GGA-PBEsol run on AlNaSe2 (R-3m) finished: elastic constant C13 = 22.07 GPa, elastic constant C33 = 81.68 GPa, elastic constant C44 = 26.13 GPa, Poisson's ratio (Hill average) = 0.233, longitudinal speed of sound in a polycrystal = 4.769 km/s, transverse speed of sound in a polycrystal = 2.813 km/s
DFT-LDA run on diamond cubic Sn, ε_biax = +2% in the (111) plane, all other strains zero finished: density of states within about 0.2 eV of the Fermi level = 0.111 states/eV per atom
MN12-SX run on BiAgOSe (P4/nmm), (110)-plane biaxial strain: -3% finished: computed smallest direct gap = 1.398 eV
HSE run on Al4GaInAs6 (P3m1) finished: computed band gap = 1.39 eV
TPSS run on PtCaGeSi2 (Fmm2) finished: density of states within about 0.4 eV of the Fermi level = 0.294 states/eV per atom
r2SCAN+rVV10 run on SnZn3Se4 (R3m) finished: computed band gap = 0.63 eV
r²SCAN run on Pb3AuBa (I4mm), constrained to the BaAuIn3 lattice finished: mean distance to the nearest neighbour = 2.928 Å, mean distance from the Pb site to its first shell of neighbours = 2.947 Å
HSE06+D3(BJ) run on InSbS3 (C2/m), (100)-plane biaxial strain: +1% finished: computed band gap = 1.65 eV
r2SCAN+D3(BJ) run on LuSbBr6 (C2) finished: hole mass (harmonic mean over directions) = 1.683 m_e
GGA-PBEsol run on RhAg2RbF6 (R-3) finished: computed band gap = 1.39 eV
GGA-PBEsol run on Cd3Zn2S3Te2 (C2) finished: bulk modulus = 56 GPa
DFT-LDA run on Ti4Ta4CrMo (P-1), -3.6% biaxial strain in the (001) plane finished: density of states within about 0.2 eV of the Fermi level = 1.327 states/eV per atom
HSE run on VMg2O3 (Immm) finished: mean electron effective mass = 0.37 electron masses
evGW0@r2SCAN run on Co4P4SeS3 (R3), (10-10)-plane biaxial strain: -1.2% finished: computed smallest direct gap = 1.804 eV
GGA-PBEsol run on Zr3TaN (Pm-3m) finished: density of states within about 0.2 eV of the Fermi level = 0.611 states/eV per atom, shear modulus (Hill average) = 85.90 GPa, Young's modulus (Hill average) = 220.1 GPa, elastic constant C11 = 260.6 GPa, elastic constant C12 = 121.2 GPa, elastic constant C44 = 98.75 GPa
SCAN run on RuTaGe (P-6m2) finished: formation energy = -0.45 eV per atom
GGA-PBEsol run on MgHf5 (P4/mmm) (remark: without LO-TO splitting) finished: highest zone-center phonon frequency = 219 cm⁻¹
PET-OMAD-S (machine-learned potential) run on BeCaPH (P3m1) finished: elastic constant C44 = 58.00 GPa, Poisson's ratio (Hill average) = 0.195, longitudinal speed of sound in a polycrystal = 7.421 km/s, transverse speed of sound in a polycrystal = 4.567 km/s, elastic Debye temperature = 636.5 K
r²SCAN run on Sn2CdPb2S5 (R-3m), (0001)-plane biaxial strain: +1.5% finished: strain normal to the (0001) plane = -1.578 %
r²SCAN run on Ta2NbSb (P42/mmc) finished: lattice constant a = 5.284 Å, lattice constant c = 5.252 Å, density = 13.06 g/cm³, mean distance to the nearest neighbour = 2.709 Å
HISS run on NiPtGeSi (Pmc21) finished: computed band gap = 0.00 eV
GGA-PBEsol run on ScBiF6 (R-3) finished: static dielectric constant = 10.0
SOGGA run on PdCoAs (F-43m), constrained to the RuPdAs lattice finished: net magnetic moment = 0.00 μB per atom
HSE run on GaPt2Ca2 (Immm) finished: volume = 21.4 Å³ per atom